{"formula": "VZn2In", "sg": "No. 123", "xc": "DFT-r2SCAN", "mean Bader basin volume (V) [Å³]": 12.8, "mean Bader basin volume (Zn) [Å³]": 15.7, "mean Bader basin volume (In) [Å³]": 19.8}
{"formula": "C30H34O8", "sg": "No. 2", "xc": "r²SCAN+rVV10", "mean Bader basin volume (C) [Å³]": 9.4, "mean Bader basin volume (H) [Å³]": 6.1, "mean Bader basin volume (O) [Å³]": 13.9}
{"formula": "Ca5MgZn6", "sg": "No. 71", "xc": "DFT-r2SCAN", "mean Bader basin volume (Ca) [Å³]": 15.2, "mean Bader basin volume (Mg) [Å³]": 8.1, "mean Bader basin volume (Zn) [Å³]": 32.1}
{"formula": "La2ZnNiO6", "sg": "No. 148", "xc": "r²SCAN+U", "mean Bader basin volume (La) [Å³]": 17.1, "mean Bader basin volume (Zn) [Å³]": 7.7, "mean Bader basin volume (Ni) [Å³]": 6.5, "mean Bader basin volume (O) [Å³]": 11.1}
{"formula": "Sr2NiAl4Ge2", "sg": "I4/mmm", "xc": "DFT-r2SCAN", "mean Bader basin volume (Sr) [Å³]": 20.4, "mean Bader basin volume (Ni) [Å³]": 30.8, "mean Bader basin volume (Al) [Å³]": 10.0, "mean Bader basin volume (Ge) [Å³]": 36.8}
{"formula": "Sr10In2N3", "sg": "No. 12", "xc": "r²SCAN+rVV10", "mean Bader basin volume (Sr) [Å³]": 24.8, "mean Bader basin volume (In) [Å³]": 71.4, "mean Bader basin volume (N) [Å³]": 23.0}
{"formula": "W2AlSi", "sg": "No. 99", "xc": "DFT-r2SCAN", "mean Bader basin volume (W) [Å³]": 18.4, "mean Bader basin volume (Al) [Å³]": 5.8, "mean Bader basin volume (Si) [Å³]": 15.6}
{"formula": "CaCo4Si6", "sg": "No. 121", "xc": "DFT-r2SCAN", "mean Bader basin volume (Ca) [Å³]": 11.5, "mean Bader basin volume (Co) [Å³]": 13.1, "mean Bader basin volume (Si) [Å³]": 14.2}
{"formula": "V5S6", "sg": "No. 163", "xc": "DFT-r2SCAN", "mean Bader basin volume (V) [Å³]": 10.0, "mean Bader basin volume (S) [Å³]": 21.6}
{"formula": "MgIn", "sg": "C2/m", "xc": "DFT-r2SCAN", "mean Bader basin volume (Mg) [Å³]": 8.5, "mean Bader basin volume (In) [Å³]": 37.9}
{"formula": "columbite-(Mn) (MnNb2O6)", "xc": "r²SCAN+U", "mean Bader basin volume (Mn) [Å³]": 9.7, "mean Bader basin volume (Nb) [Å³]": 9.3, "mean Bader basin volume (O) [Å³]": 13.0}
{"formula": "MgTi4(PO4)6", "sg": "R-3", "xc": "DFT-r2SCAN", "mean Bader basin volume (Mg) [Å³]": 5.3, "mean Bader basin volume (Ti) [Å³]": 6.8, "mean Bader basin volume (P) [Å³]": 2.8, "mean Bader basin volume (O) [Å³]": 15.8}